Calculated properties

PBEsol run on Ni (Fm-3m), in tension along [211], other stresses relaxed finished: net magnetic moment M per 1-atom cell at tensile strain ε = 0% = 0.62 μ_B, net magnetic moment M per 1-atom cell at tensile strain ε = 1% = 0.62 μ_B, net magnetic moment M per 1-atom cell at tensile strain ε = 2.5% = 0.62 μ_B, net magnetic moment M per 1-atom cell at tensile strain ε = 5% = 0.63 μ_B, net magnetic moment M per 1-atom cell at tensile strain ε = 7.5% = 0.63 μ_B